Computed values

According to PBE+D3(BJ), ordered VS0.5Se1.5 [#156] has a formation energy per atom of -0.77 eV per atom.
According to PBE, BiLaO6Ru2 [#155] (remark: doubtful: it includes the strain energy of another functional's geometry) has a formation energy per atom of -1.63 eV per atom.
According to r2SCAN, AgAlO2 [P3m1] has a formation energy per atom of -1.78 eV per atom.
According to r²SCAN+D3(BJ)-ATM, Cd2S3Te3Zn4 [#8] (remark: doubtful: it includes the strain energy of another functional's geometry) has a formation energy per atom of -0.68 eV per atom.